Computed values

compound, system, functional, remark, result
α-cristobalite SiO2(101) surface with 4.9 single silanol groups per nm², "band of the C-C stretch of CH3 bonded to C (mixed with the rock of CH3 bonded to C; the higher in wavenumber of 2 such; one mode per cell) at the reacting site after the step O-HfCl3* + iPrOH → O-HfCl2(OiPr)* + HCl (earlier: HfCl4 binds at O-H and loses Cl as HCl), supercell cross-section 1.6 nm²", DFT-PBEsol, not checked against measurements; another conformer than in r2SCAN+rVV10; the product may have lower forms, absolute IR intensity A per cell (E-field perpendicular to the surface) 3.8 km/mol
β-Si3N4(0001) functionalized with NH2 at 6.0/nm² and NH at 6.0/nm², "band of the symmetric N-H stretch of weakly hydrogen-bonded NH2 bonded to Hf and Si (2 modes per cell) at the reacting site after the step N-H* + N-Hf(NH2)3* → (N)2Hf(NH2)2* + NH3 (earlier: HfCl4 binds at N-H and loses Cl as HCl, then NH3 replaces the grafted group's Cl with NH2, releasing HCl (three times)), supercell cross-section 1.5 nm²", r2SCAN+rVV10, not checked against measurements; the product may have lower forms, absolute IR intensity A per cell (E-field perpendicular to the surface) 2.3 km/mol
(111)-oriented silicon with hydrogen surface termination outside the reaction site, "band of the Ge-Cl stretch of Cl bonded to Ge (one mode per cell) at the reacting site before the step Cl* + H* → HCl(g) (at two neighbouring top atoms (Ge-Cl and Ge-H)), supercell cross-section 1.2 nm²", DFT-PBEsol, "not checked against measurements; rough, from few k-points", "infrared band strength per cell, summed over the two in-plane axes 0.0 km/mol"
hydroxylated h-La2O3(0001) slab carrying 10.0 OH groups per nm², "band of the bend of OH bonded to three La (mixed with the antisymmetric La-O stretch of OH bonded to three La; the 6th highest in wavenumber of 6 such; 6 modes per cell), supercell cross-section 1.2 nm²", DFT-PBEsol, "not checked against measurements; one of several forms of this termination; rough, from few k-points", "infrared band strength per cell, summed over the two in-plane axes 670 km/mol"
"InGaZnO4 (amorphous, surface OH: 6.9 nm⁻²)", "band of the Ga-O stretch of OH bonded to Ga (the higher in wavenumber of 2 such; one mode per cell) at the reacting site after the step O-ZrCl3* + H2O → O-ZrCl2(OH)* + HCl (earlier: ZrCl4 binds at O-H and loses Cl as HCl), supercell cross-section 1.2 nm²", rev-vdW-DF2, "not checked against measurements; one small patch, and a learned potential made the glass; other bonds also changed, which the equation doesn't show; the product may have lower forms", absolute IR intensity A per cell (E-field perpendicular to the surface) 2.0 km/mol